crystal	space group	case	theory	remark	isotropic hyperfine parameter a for ¹¹B [MHz]	b(¹¹B) (A∥ = a + 2b) [MHz]
h-BN	P63/mmc	Be on B's site next to Be on B's site, at the measured lattice, charge 0, spin 1, about C1 symmetry, nucleus: B with 3 N at 1.40 to 1.47 Å, 3.13 Å from the atom with the most spin	HSE	in a test radical the isotropic part was over 25% off the all-electron value	-11.6	-1.79